DFT results

With PBE0-D3(BJ) on r2SCAN+rVV10 geometries, we obtain for the reaction Si-N + H2S → Si-SH + H-N of one molecule with one Si-N bond in a-SiCN:H with 39 at.% H (modeled as Si36N22C28H54) (at one 1.79 Å bond picked for a low product, with the attacked Si bonded to 4 N, and the leaving N to 3 Si at angles of 112° and 127° to the bond) (remark: the glass is a bond-switching model) a computed band gap at Γ of the host cell before the molecule is added of 5.46 eV, a computed HOMO–LUMO gap of the reactant-complex cell at Γ of 5.47 eV, a computed HOMO–LUMO gap of the transition-state cell at Γ of 5.38 eV and a computed cell bandgap at the Γ point after the reaction of 5.48 eV.

With PBE0-D3(BJ) on r2SCAN+rVV10 geometries, we obtain for the reaction Ga-O + HF → Ga-F + H-O of one molecule with one Ga-O bond in InGaZnO4 in non-crystalline form (at one 2 Å bond picked for a low transition state, with the attacked Ga bonded to 5 O, and the leaving O to 2 Ga and 2 In at angles of 93°, 100° and 121° to the bond) (remark: a learned potential made the glass) a computed band gap at Γ of the host cell before the molecule is added of 3.34 eV.

With r2SCAN+rVV10, we obtain for the reaction Si-C + NH3 → Si-NH2 + H-C of one molecule with one Si-C bond in hydrogenated amorphous silicon carbide (SiC:H) with 42% H (modelled as Si40C44H60) (at one 1.92 Å bond picked for a low transition state, with the attacked Si bonded to 1 H and 3 C, and the leaving C to 4 Si at angles of 82°, 110° and 130° to the bond) (remark: the glass is a bond-switching model) a computed band gap at Γ of the host cell before the molecule is added of 3.07 eV.

Calculations on the reaction Si-N + HCl → Si-Cl + H-N of one molecule with one Si-N bond in amorphous SiOCN with 11 at.% H (Si40O40N18C10H14 model) (at one 1.75 Å bond picked for a low product, with the attacked Si bonded to 2 O and 2 N, and the leaving N to 3 Si at angles of 125° and 126° to the bond) with r2SCAN+rVV10 (remark: the glass is a bond-switching model) yield a computed band gap at Γ of the host cell before the molecule is added of 4.34 eV, a computed HOMO–LUMO gap of the reactant-complex cell at Γ of 4.34 eV and a computed cell bandgap at the Γ point after the reaction of 4.39 eV.

With PBE0-D3(BJ) on r2SCAN+rVV10 geometries, we obtain for the reaction Si-O + HF → Si-F + H-O of one molecule with one Si-O bond in Si2N2O in non-crystalline form (at one 1.61 Å bond picked as typical, with the attacked Si bonded to 3 O and 1 N, and the leaving O to 2 Si at an angle of 122° to the bond) (remark: a learned potential made the glass; the attacked bond doesn't fully break) a computed cell bandgap at the Γ point after the reaction of 5.98 eV.

With PBE0-D3(BJ) on r2SCAN+rVV10 geometries, we obtain for the reaction Zr-O + H2O → Zr-OH + H-O of one molecule with one Zr-O bond in amorphous Zr2Al2O7 (at one 2.28 Å bond picked as typical, with the attacked Zr bonded to 8 O, and the leaving O to 2 Al and 2 Zr at angles of 99°, 102° and 135° to the bond) (remark: a learned potential made the glass; the highest of 2 saddles; the attacked bond doesn't fully break; a higher saddle may lie on the way) a computed HOMO–LUMO gap of the transition-state cell at Γ of 5.88 eV.

With PBE0-D3(BJ) on r2SCAN+rVV10 geometries, we obtain for the reaction Ti-O + H2 → Ti-H + H-O of one molecule with one Ti-O bond in TiO2 in non-crystalline form (at one 1.92 Å bond picked as typical, with the attacked Ti bonded to 6 O, and the leaving O to 3 Ti at angles of 97° and 155° to the bond) (remark: a learned potential made the glass) a computed band gap at Γ of the host cell before the molecule is added of 4.96 eV and a computed HOMO–LUMO gap of the reactant-complex cell at Γ of 4.91 eV.

With PBE0-D3(BJ) on r2SCAN+rVV10 geometries, we obtain for the reaction B-C + H2O → B-OH + H-C of one molecule with one B-C bond in amorphous SiBCN with 8 at.% H (Si28B24N54C8H10 model) (at one 1.64 Å bond picked for a low transition state and for a low product, with the attacked B bonded to 1 N and 2 C, and the leaving C to 2 B and 2 Si at angles of 91°, 117° and 121° to the bond) (remark: the glass is a bond-switching model; this glass's gap and easiest reactions may be those of defects) a computed band gap at Γ of the host cell before the molecule is added of 3.82 eV.